Computed values

MgHg$_{4}$STe$_{4}$ in Imm2, No. 44 (uniaxially strained by -2% along [001]) was studied in DFT (r2SCAN), where its maximum first-shell bond length around mercury equals 2.842 Å and its ⟨ε$_{⊥}$⟩ equals 0.784 %. K$_{6}$Hg$_{3}$O in C2/m, No. 12 (external pressure of 3 GPa) was studied in DFT (r2SCAN), where its maximum first-shell bond length around mercury equals 2.798 Å and its relative change in volume ΔV/V$_{0}$ equals -21.09 %. Cd$_{2}$Hg$_{3}$S$_{3}$Se$_{2}$ in Imm2, No. 44 was studied in DFT (r2SCAN), where its maximum first-shell bond length around mercury equals 2.663 Å. Within DFT (r2SCAN), Hg$_{3}$ZnTe$_{4}$ in Amm2, No. 38 is found to have a maximum first-shell bond length around mercury of 2.851 Å.